When CoSi (P213) is measured, the work function is 4.87 eV (polycrystal).
Task: estimate the PBE result for a (001)-oriented surface of B20 CoSi (d_slab = 6.6 Å).
Answer: E_vac − E_F 4.45 eV

In experiments on VC (Fm-3m), the work function is 3.85 eV (298 K).
Q: What does r²SCAN give for a (001)-oriented surface of rock-salt VC (d_slab = 10.3 Å)?
A: The E_vac − E_F is 4.27 eV.

Q: What does r²SCAN give for a (110)-oriented surface of orthorhombic KFe2S3 (Cmcm) (d_slab = 20.0 Å) (remark: doubtful)?
A: The E_vac − E_F is 3.82 eV.

Q: What does PBE give for a slab model of the (111) surface of Pd (thickness ~9 Å, Ag replacing the outermost Pd atoms)?
A: The E_vac − E_F is 4.65 eV.